DFT results

Task: estimate the DD-RSH-CAM result for Ta on C's site in 4H-SiC [P63mc] (on the 2a site with 4 Si neighbours at a mean 1.89 Å).
Answer: d_min(Ta–C), q = +3 2.09 Å, Ta displacement from the ideal lattice site, charge state +3 1.39 Å, d_min(Ta–C), q = +2 2.29 Å, Ta displacement from the ideal lattice site, charge state +2 0.95 Å, d_min(Ta–Si), q = +1 2.29 Å and Ta displacement from the ideal lattice site, charge state +1 0.96 Å